DFT results

hexagonal Se4TaV (space group P-6m2) (biaxial ε∥ = -2%, (0001) plane) was studied in r2SCAN meta-GGA, where its magnetic moment equals 0.16 μB/atom. monoclinic B8CoMn (space group P2/m) was studied in DFT (PBEsol), where its magnetic moment equals 0.08 μB/atom. Fe3Pt4Ni5 (space group Pmmm) was studied in DFT (PBEsol), where its magnetic moment equals 1.13 μB/atom. Within optB88-vdW, cubic AlC2GaMn6 (space group Fm-3m) (spins antiparallel between neighbouring (111) planes) is found to have a magnetic moment of 0.00 μB/atom. tetragonal BaO4RhSr (space group I4mm) (biaxial ε∥ = -2.4%, (001) plane) was studied in DFT (PBE) (remark: doubtful), where its magnetic moment equals 0.11 μB/atom. monoclinic BiFeO6Sc2 (space group Cm) (biaxial ε∥ = -1%, (001) plane) was studied in DFT (PBEsol), where its magnetic moment equals 0.50 μB/atom. cubic MnZn (space group Pm-3m) was studied in DFT (PBE), where its magnetic moment equals 1.39 μB/atom. Within PBE+U, CuNiVO4 (space group Cmcm) is found to have a magnetic moment of 0.00 μB/atom. Within r2SCAN meta-GGA, CoCuAl2 (space group P4/mmm) (at 8 GPa) is found to have a magnetic moment of 0.15 μB/atom. Within DFT (PBE), orthorhombic Ge8Ni17Sr5 (space group Amm2) is found to have a magnetic moment of 0.00 μB/atom. orthorhombic Hf4MnZr3 (space group Pmm2) (+2.25% [001]/[010] shear strain) was studied in BLYP, where its magnetic moment equals 0.42 μB/atom. MnCoNi2 (space group Pmmm) (-3.6% uniaxial strain along [100]) was studied in WC, where its magnetic moment equals 0.00 μB/atom.